First-principles data

* F in-diffusion at Al/Co-terminated CoAl(110), F coverage 1.5 atoms/nm², from the most stable surface site to the most stable subsurface site up to 2.15 Å deep: RPBE + harmonic transition-state theory on rescaled rev-vdW-DF2 geometries and vibrations (remark: not checked against measurements) decadic logarithm of the 200 °C rate coefficient in s⁻¹ -32.4, decadic logarithm of the 300 °C rate coefficient in s⁻¹ -24.6, decadic logarithm of the 400 °C rate coefficient in s⁻¹ -19.2
* gas-phase reaction Ga(NEt2)3 + HF → GaF(NEt2)2 + HNEt2: transition-state theory on r2SCAN-D4//PBE0-D3(BJ) (remark: not checked against measurements; the reactants first form a complex; the barrier from the reactants' complex may be much higher; at the collision or kT/h limit) log10 of the reaction frequency per molecule (s⁻¹) in 100 Pa of co-reactant at 300 °C 6.9
* glassy InGaZnO4, O atom (bonded to 1 In, 1 Ga and 2 Zn; to 1 In, 2 Ga and 1 Zn without the defect; 3.55 Å from the defect) at interstitial H (charge +1; as a hydroxyl; nearest metals Ga at 2.5 Å, In at 2.6 Å, In at 2.7 Å, In at 2.9 Å and Ga at 2.9 Å): HSE06 on r2SCAN geometries (remark: such values missed their lab check; a learned potential made the glass; includes a lasting rearrangement of the glass; the sign means little, as η is near 1) ¹⁷O C_Q 2.61 MHz
* α-quartz silica (P3_221), Be-for-Si substitution, in the q = -2 charge state: r2SCAN (remark: such values missed their lab check; the frozen core may make Si's shifts 10 to 20% too large) Si 2p ΔBE (initial state, defective minus perfect crystal, 4-atom average at 3.0 Å from the defect center) -2.56 eV
* β-silicon nitride (P6_3/m), complex formed by a N vacancy and a Ge-for-Si substitution, N site with Si coordination number 3 and average bond distance 1.73 Å, supercell moment 0 μB for charge +3, 1 μB for charge +2: r2SCAN (remark: one charge is never the lowest (negative U); one vibration describes it poorly; one charge would lose its carrier to a band; such barriers missed their lab check, and real ones can be far lower) classical activation energy for hole capture at charge +2, from the CC diagram 0.59 eV
* one Sb atom on free-standing monolayer 1H-WSe2 with two Se vacancies, one in each face and as close as they can be: HSE06+rVV10 on r2SCAN+rVV10 geometries (remark: the same calculation in r2SCAN+rVV10 missed its lab check) adsorption energy at the most stable site, relative to the isolated atom (positive = bound) 3.18 eV, ETS − E_free atom for penetration through the sheet -0.73 eV, energy of the most strongly bound site measured from the adatom state on the pristine sheet -2.87 eV, energy of the penetration transition state referenced to the adatom on the pristine sheet -0.42 eV
* the gas-phase ion-pair formation e⁻ + NbF2Cl3 → NbF2Cl2⁺ + Cl⁻ + e⁻: ωB97M-V//ωB97X-D3(BJ) (remark: not checked against measurements) minimum energy thermochemically required for the reaction at 0 K 7.68 eV
* amorphous In-Ga-Zn oxide (In:Ga:Zn = 1:3:6), In atom (bonded to 5 O; 2.71 Å from the defect) at interstitial H (charge -1; as H on metal; nearest metals Ga at 1.6 Å, Zn at 2.1 Å, In at 2.7 Å, Zn at 3.2 Å and Ga at 3.3 Å): LAK on r2SCAN geometries (remark: such values missed their lab check, which had only other elements; a learned potential made the glass; usually not the lowest form at this charge; includes a lasting rearrangement of the glass) ¹¹⁵In NMR quadrupolar coupling parameter C_Q -243 MHz
* A-lanthanum oxide, S-for-O substitution, site 1a, local environment La: 6, O: 6, mean bond length at the site 2.94 Å: HSE06 (remark: this charge state isn't settled) minimum S–La interatomic distance in charge state 0 2.86 angstrom, S displacement from the ideal lattice site, charge state 0 0.00 angstrom, minimum S–La interatomic distance in charge state -2 2.84 angstrom, S displacement from the ideal lattice site, charge state -2 0.00 angstrom
* organosilicate glass (SiCOH) with two methyl groups to three Si: r2SCAN+rVV10 (remark: the glass is a bond-switching model) mass-to-volume ratio 1.60 g/cm³
* amorphous Al2O3/amorphous In3GaZn2O8 heterostructure, Al atom (bonded to 6 O at 1.82 to 2.16 Å; 4.1 Å into the amorphous Al2O3 from the interface) in a stack: HSE06 (remark: one small model of the interface) IAO atomic charge of aluminum in the electronic ground state 1.30 e
* decomposition of adsorbed CHCHCC to adsorbed C2H2 and adsorbed C2 on the Mo(111) surface: RPBE//rev-vdW-DF2 (remark: not checked against measurements) ΔE_rxn (species adsorbed separately) -0.45 eV